- TeSe3O8 [Ama2]: r²SCAN+D4 (remark: doubtful: the cell and its end members may not have kept one structure) energy of mixing from SeO2 and TeO2 in the P42/mbc structure 3.034 meV/atom